Calculated properties

monoclinic hafnium dioxide (space group P2₁/c, no. 14), (Hᵢ + Ta_Hf) complex, spin-polarized, total moment 1 μB at charge state +1 and 0 μB at charge state 0, not the lowest-energy structure but a metastable one at charge state +1 by DD-r²SCAN (remark: one charge is never the lowest (negative U); a lower electronic state was found; the carrier changes its orbital on the way; one vibration describes it poorly; the host also self-traps holes; such barriers missed their lab check, and real ones can be far lower) → classical capture barrier from the configuration-coordinate curves (hole capture at charge 0) 0.55 eV, Marcus capture barrier (hole capture at charge 0) 0.03 eV
molybdenite (molybdenum(IV) sulfide) (space group P6₃/mmc, no. 194), Cl_S, N↑ − N↓ equivalent to 0 μB at q = +1 and 1 μB at q = 0 by HSE06 (remark: the carrier changes its orbital on the way; such barriers missed their lab check, and real ones can be far lower) → classical capture barrier from the configuration-coordinate curves (hole capture at charge 0) 0.18 eV
4H-silicon carbide (space group P6₃mc, no. 186), (Ti_Si + Ge_Si) complex, on a hexagonal Si lattice site and a quasi-cubic Si lattice site, respectively, total spin moment 0 μB in the 0 charge state and 1 μB in the -1 charge state by r²SCAN (remark: the pair isn't bound at some charges; one charge would lose its carrier to a band; such barriers missed their lab check, and real ones can be far lower) → classical capture barrier from the configuration-coordinate curves (electron capture at charge 0) 0.16 eV, Marcus capture barrier (electron capture at charge 0) 0.16 eV
diamond cubic Si (space group Fd-3m), Ge on Si's site next to interstitial Fe, net spin 3 μB at charge +1 and 2 μB at charge 0 by HSE06 (remark: the pair isn't bound at some charges; from an extrapolated curve; such barriers missed their lab check, and real ones can be far lower) → classical capture barrier from the configuration-coordinate curves (hole capture at charge 0) 1.24 eV
gallium(III) arsenide (GaAs), (V_As + C_As) complex, N↑ − N↓ equivalent to 1 μB at q = -1 and 0 μB at q = -2 by DD-r²SCAN (remark: one charge is never the lowest (negative U); the pair isn't bound at some charges; one vibration describes it poorly; the carrier changes its orbital on the way; such barriers missed their lab check, and real ones can be far lower) → classical capture barrier from the configuration-coordinate curves (electron capture at charge -1) 0.10 eV, Marcus capture barrier (electron capture at charge -1) 0.07 eV, Marcus capture barrier (hole capture at charge -2) 0.17 eV
rutile stannic oxide, Zn_Sn, N↑ − N↓ equivalent to 1 μB at q = -1 and 0 μB at q = -2 by HSE06 (remark: the carrier changes its orbital on the way; from an extrapolated curve; such barriers missed their lab check, and real ones can be far lower) → classical capture barrier from the configuration-coordinate curves (hole capture at charge -2) 0.00 eV
α-aluminium oxide (space group R-3c, no. 167), (Hᵢ + Zn_Al) complex, N↑ − N↓ equivalent to 1 μB at q = +1 and 0 μB at q = 0 by r²SCAN (remark: from an extrapolated curve; such barriers missed their lab check, and real ones can be far lower) → classical capture barrier from the configuration-coordinate curves (hole capture at charge 0) 0.09 eV, Marcus capture barrier (hole capture at charge 0) 0.10 eV
aluminum nitride (AlN), P_Al, N↑ − N↓ equivalent to 0 μB at q = +2 and 1 μB at q = +1 by r²SCAN (remark: one charge is never the lowest (negative U); such barriers missed their lab check, and real ones can be far lower) → classical capture barrier from the configuration-coordinate curves (hole capture at charge +1) 0.72 eV
quartz (silicon dioxide) (space group P3₂21, no. 154), (Hᵢ + P_Si) complex, N↑ − N↓ equivalent to 0 μB at q = +2 and 1 μB at q = +1 by HISS (remark: it has rearranged away from the named sites; one charge is never the lowest (negative U); the pair isn't bound at some charges; one vibration describes it poorly; such barriers missed their lab check, and real ones can be far lower) → classical capture barrier from the configuration-coordinate curves (hole capture at charge +1) 0.04 eV
anatase titania (space group I4₁/amd, no. 141), N_O, spin-polarized, total moment 1 μB at charge state +4 and 2 μB at charge state +3, not the lowest-energy structure but a metastable one at charge state +4 by DD-r²SCAN (remark: it has rearranged away from the named sites; one charge is never the lowest (negative U); one vibration describes it poorly; the host also self-traps holes; such barriers missed their lab check, and real ones can be far lower) → classical capture barrier from the configuration-coordinate curves (hole capture at charge +3) 0.00 eV
ordered Hf₀.₅Zr₀.₅O₂ (space group Pc, no. 7), (Hᵢ + W_Hf) complex, spin-polarized, total moment 1 μB at charge state -2 and 0 μB at charge state -3, not the lowest-energy structure but a metastable one at charge state -3 by HISS (remark: such barriers missed their lab check, and real ones can be far lower) → classical capture barrier from the configuration-coordinate curves (electron capture at charge -2) 0.05 eV, Marcus capture barrier (electron capture at charge -2) 0.05 eV
IGZO (InGaZnO₄) (space group P2/m, no. 10), (V_Ga + Al_Ga) complex, ordered-cation model, N↑ − N↓ equivalent to 0 μB at q = -1 and 1 μB at q = -2, q = -1 not in its lowest-energy configuration but a metastable one by DD-r²SCAN (remark: one charge is never the lowest (negative U); a lower electronic state was found; such barriers missed their lab check, and real ones can be far lower) → classical capture barrier from the configuration-coordinate curves (hole capture at charge -2) 0.07 eV, Marcus capture barrier (hole capture at charge -2) 0.07 eV
beta-Si3N4 (space group P63/m), C on Si's site next to Ti on Si's site, net spin 1 μB at charge -1 and 0 μB at charge -2, in a metastable form at charge -1 by HISS (remark: the spin is unsure; a lower electronic state was found; the carrier changes its orbital on the way; one vibration describes it poorly; from an extrapolated curve; such barriers missed their lab check, and real ones can be far lower) → classical capture barrier from the configuration-coordinate curves (electron capture at charge -1) 0.62 eV, classical capture barrier from the configuration-coordinate curves (hole capture at charge -2) 2.28 eV
cubic indium sesquioxide, (Hᵢ + Mo_In) complex, In site, CN = 6 (O), d_avg = 2.19 Å, M = 1 μB (q = +3), 2 μB (q = +2) by DD-r²SCAN (remark: a lower electronic state was found; the pair isn't bound at some charges; the host also self-traps holes; from an extrapolated curve; such barriers missed their lab check, and real ones can be far lower) → classical capture barrier from the configuration-coordinate curves (hole capture at charge +2) 0.39 eV
hexagonal lanthanum(III) oxide, N_O, N↑ − N↓ equivalent to 1 μB at q = 0 and 0 μB at q = -1 by DD-r²SCAN (remark: the host also self-traps holes; such barriers missed their lab check, and real ones can be far lower) → classical capture barrier from the configuration-coordinate curves (hole capture at charge -1) 1.26 eV, Marcus capture barrier (hole capture at charge -1) 1.13 eV
gallium(III) nitride (GaN), (V_N + P_N) complex, N↑ − N↓ equivalent to 0 μB at q = +3 and 1 μB at q = +2 by r²SCAN (remark: one charge is never the lowest (negative U); one charge would lose its carrier to a band; such barriers missed their lab check, and real ones can be far lower) → classical capture barrier from the configuration-coordinate curves (electron capture at charge +3) 0.82 eV, Marcus capture barrier (electron capture at charge +3) 0.90 eV, classical capture barrier from the configuration-coordinate curves (hole capture at charge +2) 0.25 eV, Marcus capture barrier (hole capture at charge +2) 0.25 eV